DFT results

An As dopant on a Se site (site 5 of 7) in ordered SnS0.25Se1.75 (space group P3m1, no. 156) (site fraction 1/21) was studied in LDA (remark: doubtful), where its total magnetization of the cell equals 0.000 μ_B and its maximum spin magnetic moment on a single atom equals 0.000 μ_B. P substituting for Te (site 3 of 3) in BiSb3Se3Te3 (space group Cm) (1 in 9) was studied in PBEsol+D3(BJ) (remark: doubtful), where its total magnetization of the cell equals 0.485 μ_B and its maximum spin magnetic moment on a single atom equals 0.026 μ_B. Within LAK, Si substituting for N in LiH2N (space group Fddd) (25% Si) is found to have a total magnetization of the cell of 1 μ_B and a maximum spin magnetic moment on a single atom of 0.257 μ_B. Within r2SCAN, a neutral P vacancy (next to 4 Ga) in Ga3AlP4 (space group Amm2) (32-atom cell) (remark: doubtful: the moment doesn't fit the electron count, so bands are partly filled on this k-mesh) is found to have a total magnetization of the cell of 0.665 μ_B and a maximum spin magnetic moment on a single atom of 0.063 μ_B. Within HSE03, a Bi dopant on a Sn site in a sheet of SnSe2 (tin(IV) selenide) (dopant: Bi, 25%) (remark: doubtful) is found to have a total magnetization of the cell of 0.500 μ_B and a maximum spin magnetic moment on a single atom of 0.054 μ_B. Within SCAN, a N dopant on an O site (site 4 of 4) in ordered Sn0.75Ge0.25O2 (space group Pmmm, no. 47) (site fraction 1/16) is found to have a total magnetization of the cell of 1 μ_B and a maximum spin magnetic moment on a single atom of 0.626 μ_B. Within PBE, a N dopant on an O site (site 3 of 5) in TaNbO5 (space group Pm, no. 6) (dopant: N, 5%) is found to have a total magnetization of the cell of 1 μ_B and a maximum spin magnetic moment on a single atom of 0.730 μ_B. Within WC, a neutral C-site vacancy (next to 3 C and 1 Si) in SiC3 (space group R3m, no. 160) (-0.75% biaxial strain in the (0001) plane (cubic {111}), 28-atom supercell) (remark: doubtful: the moment doesn't fit the electron count, so bands are partly filled on this k-mesh) is found to have a total magnetization of the cell of 0.713 μ_B and a maximum spin magnetic moment on a single atom of 0.057 μ_B. A Zr dopant on a Sc site in ScAl3O6 (space group R3, no. 146) (site fraction 1/4) was studied in LAK, where its total magnetization of the cell equals 1 μ_B and its maximum spin magnetic moment on a single atom equals 0.544 μ_B. Within r2SCAN, a neutral Zr-site vacancy in HfZr2TiO8 (space group I-42m, no. 121) (24-atom supercell) is found to have a total magnetization of the cell of 2 μ_B and a maximum spin magnetic moment on a single atom of 0.672 μ_B. A N dopant on an O site (site 3 of 3) in ordered Mg0.4Zn0.6O (space group Imm2, no. 44) (dopant: N, 10%) was studied in r2SCAN (remark: doubtful), where its total magnetization of the cell equals 1 μ_B and its maximum spin magnetic moment on a single atom equals 0.585 μ_B. A neutral Sr-site vacancy in double perovskite Sr2ZnMoO6 (space group I4/m, no. 87) (30-atom supercell) was studied in r2SCAN+D3(BJ)-ATM, where its total magnetization of the cell equals 2 μ_B and its maximum spin magnetic moment on a single atom equals 0.378 μ_B.